Calculations on interstitial O near the interface of SiO2 on Si(110) (0.5 Å into the Si from interface 2, bonded to 2 Si at charge 0) with r2SCAN meta-GGA (remark: one site in one model; shallow levels aren't counted) yield a stable charge q for EV ≤ EF ≤ EC of Si of 0.00 e.
With HSE06 hybrid DFT, we obtain for a Si DB (back bonds: 2 Si, 1 O) + H near the HfSiO4/Si(001) interface (0.7 Å into the Si from interface 1, the upper (001) face of Si against HfSiO4) (remark: one site in one model; shallow levels aren't counted; a lower structure may be missing) a stable charge q for EV ≤ EF ≤ EC of Si of 0.00 e.
Calculations on P_Si near the Si4O5N2/Si(001) interface (7.7 Å into the Si from interface 1) with TASK (remark: one site in one model; shallow levels aren't counted) yield a stable charge q for EV ≤ EF ≤ EC of Si of 1 e.
Calculations on P on Si's site near the interface of Al2O3 on Si(001) (3.2 Å into the Si from interface 1, the upper (001) face of Si against Al2O3) with TASK (remark: one site in one model; shallow levels aren't counted; includes a wider rearrangement of the stack) yield a stable charge q for EV ≤ EF ≤ EC of Si of 1 e.
Calculations on interstitial O near the interfaces of the Hf0.5Zr0.5O2/SiO2 stack on Si(001) (1.7 Å into the amorphous Hf0.5Zr0.5O2 from interface 2, the first interface of SiO2 with Hf0.5Zr0.5O2, bonded to 1 Si + 1 Zr at charge -2) with HSE06 hybrid DFT (remark: one site in one model; shallow levels aren't counted; the defect moves or rebonds away from this site) yield a stable charge q for EV ≤ EF ≤ EC of Si of -2 e.
Calculations on an O vacancy near the interface of an Al2O3 and SiO2 bilayer on Si(001), Al2O3 outermost (0.0 Å into the amorphous SiO2 from interface 4, the lower (001) face of Si against SiO2, at a site bonded to 2 Si) with HSE06 hybrid DFT (remark: one site in one model; shallow levels aren't counted) yield a stable charge q for EV ≤ EF ≤ EC of Si of 0.00 e.
With HISS, we obtain for P on Si's site with added H near the interface of HfO2 on Si(001) (3.1 Å into the Si from interface 1, the upper (001) face of Si against HfO2) (remark: one site in one model; shallow levels aren't counted; its depth differs with its charge) a stable charge q for EV ≤ EF ≤ EC of Si of 2 e.
With r2SCAN meta-GGA, we obtain for the N_2O≡Si• dangling bond with added Cl, near the Si2N2O/Si(001) interface (3.5 Å into the amorphous Si2N2O from interface 1) (remark: one site in one model; shallow levels aren't counted; a lower structure may be missing) a stable charge q for EV ≤ EF ≤ EC of Si of 0.00 e.